HCHO on the Ru(0001) surface at a p-cymene precoverage of 0.6 molecules nm⁻², 1.59 nm² cell, cymene: p-cymene
functional: rev-vdW-DF2
remark: this method missed its lab check on clean surfaces
adsorption energy (negative if bound): -1.46 eV

AlCl3 adsorbed on Al-terminated RuAl(100) precovered with 2.5 acac per nm², 1.61 nm² cell, acac: acetylacetonate
functional: rev-vdW-DF2
remark: this method missed its lab check on clean surfaces
adsorption energy (negative if bound): -2.76 eV

CH3Cl on the Al/Cu-terminated (101) facet of the θ phase of CuAl2
functional: RPBE//rev-vdW-DF2
remark: the same calculation in rev-vdW-DF2 missed its lab check
adsorption energy (negative if bound): 0.09 eV
formation energy (against CH4(g), HCl(g) and H2(g)): 1.03 eV

H2 adsorbed on the Cl-precovered (6.9 nm⁻²), Al/Rh-terminated RhAl(110) surface, slab area 1.01 × 10⁻¹⁴ cm² per cell
functional: r²SCAN+rVV10//rev-vdW-DF2
remark: the same calculation in rev-vdW-DF2 missed its lab check on clean surfaces
adsorption energy (negative if bound): -0.37 eV

Al(CH3)2Cl adsorbed on Al-terminated NiAl(100)
functional: r²SCAN+rVV10//rev-vdW-DF2
remark: the same calculation in rev-vdW-DF2 missed its lab check
adsorption energy (negative if bound): -2.16 eV
formation energy (against Al(s), CH4(g), HCl(g) and H2(g)): -1.93 eV

C2H2 adsorbate on a bare m-ZrO2(-111) slab, molecular adsorption, coverage 0.75 nm⁻²
functional: HSE06-D3//r²SCAN+rVV10
adsorption energy (negative if bound): -1.26 eV

SiMe3(NMe2) adsorbed on bare diamond(100), with symmetric dimers (2×1), coverage 0.99 per nm², intact
functional: r²SCAN+rVV10
remark: this method missed its lab check; a lower magnetic state wasn't used; at best metastable, as a reacted form is lower in r2SCAN+rVV10
adsorption energy (negative if bound): -0.63 eV

AlI adsorbed on Al-terminated D023-ZrAl3(110)
functional: optB88-vdW//rev-vdW-DF2
remark: the same calculation in rev-vdW-DF2 missed its lab check
adsorption energy (negative if bound): -1.94 eV
formation energy (against Al(s), HI(g) and H2(g)): -1.62 eV